Computed values

rhombohedral intermetallic LaAuPd₂ (space group R3m, no. 160), on the lattice of LaAuCu2 by r²SCAN → mean distance to the nearest neighbour 2.700 Å, mean distance from the Pd site to its first shell of neighbours 2.782 Å
cubic Li₃PSe₄ (space group P-43m, no. 215), on the lattice of Li3PS4 by r²SCAN → mean distance to the nearest neighbour 2.315 Å, mean distance from the Se site to its first shell of neighbours 2.214 Å
orthorhombic intermetallic NiAg₅ (space group Cmmm, no. 65), +1.5% biaxial strain in the (001) plane, other dimensions held by r²SCAN → mean distance to the nearest neighbour 2.794 Å, shortest distance from Ag to its first shell of neighbours 2.783 Å, longest distance from Ag to its first shell of neighbours 2.997 Å
berndtite (SnS₂) (space group P-3m1, no. 164), +1.6% biaxial strain in the (10-10) plane, other dimensions held by HSE06+D3 → mean distance to the nearest neighbour 2.552 Å, shortest distance from Sn to its first shell of neighbours 2.552 Å, longest distance from Sn to its first shell of neighbours 2.573 Å
tetragonal intermetallic Pt₃Cd (space group P4/mmm, no. 123), on the lattice of Pt3Au by r²SCAN → mean distance to the nearest neighbour 2.794 Å, mean distance from the Cd site to its 12 nearest neighbours 2.839 Å
rhombohedral HfSeH₂ (space group R3m, no. 160), on the lattice of HfSH2 by r²SCAN → mean distance to the nearest neighbour 2.120 Å, mean distance from the Se site to its 14 nearest neighbours 2.755 Å
monoclinic barium tin oxide BaSnO₃ (space group C2/m, no. 12), on the lattice of PbSnO3 by r²SCAN+rVV10 → mean distance to the nearest neighbour 2.103 Å, mean distance from the Ba site to its 3 nearest neighbours 2.480 Å
tetragonal cesium lithium zinc selenide CsLiZnSe₂ (space group I-4m2, no. 119), on the lattice of CsLiZnS2 by r²SCAN → mean distance to the nearest neighbour 2.688 Å, mean distance from the Se site to its 4 nearest neighbours 2.470 Å
monoclinic platinum telluride PtTe₅ (space group P2/m, no. 10), +1.12% shear strain between [010] and [100] by r²SCAN → mean distance to the nearest neighbour 2.775 Å, shortest distance from Pt to its first shell of neighbours 2.720 Å, longest distance from Pt to its first shell of neighbours 2.734 Å
tetragonal rubidium potassium calcium arsenide RbKCa₂As₂ (space group P4mm, no. 99), on the lattice of RbKCa2P2 by r²SCAN → mean distance to the nearest neighbour 3.045 Å, mean distance from the As site to its 4 nearest neighbours 2.921 Å
tetragonal Al₇NP₆ (space group I-4m2, no. 119), on the lattice of Ga7NP6 by HSE06 → mean distance to the nearest neighbour 2.291 Å, mean distance from the Al site to its 4 nearest neighbours 2.313 Å
cubic lithium copper selenide LiCuSe (space group F-43m, no. 216), on the lattice of LiCuS by HSE06 → mean distance to the nearest neighbour 2.407 Å, mean distance from the Se site to its 8 nearest neighbours 2.407 Å
monoclinic Al₆SbAs₅ (space group Cm, no. 8), on the lattice of Ga6SbAs5 by r²SCAN → mean distance to the nearest neighbour 2.463 Å, mean distance from the Al site to its 4 nearest neighbours 2.508 Å
TaAsO5 (space group P4/nmm) by r²SCAN (remark: doubtful: two programs disagree under PBEsol) → mean distance to the nearest neighbour 1.719 Å, shortest distance from O to its first shell of neighbours 1.672 Å, longest distance from O to its first shell of neighbours 2.127 Å
tetragonal intermetallic Cd₂PtAg (space group P4/mmm, no. 123), on the lattice of Mg2PtAg by r²SCAN → mean distance to the nearest neighbour 2.781 Å, mean distance from the Cd site to its 14 nearest neighbours 2.965 Å
monoclinic Cu₂HgSiS₄ (space group Pc, no. 7), +4.5% shear strain between [001] and [010] by HSE06 → mean distance to the nearest neighbour 2.235 Å, shortest distance from Hg to its first shell of neighbours 2.528 Å, longest distance from Hg to its first shell of neighbours 2.565 Å